r2SCAN run on Rh₂FeGa in Fm-3m finished: reflectance (450 nm) = 59 %, reflectance (550 nm) = 54 %, reflectance (633 nm) = 53 %, reflectance (650 nm) = 52 %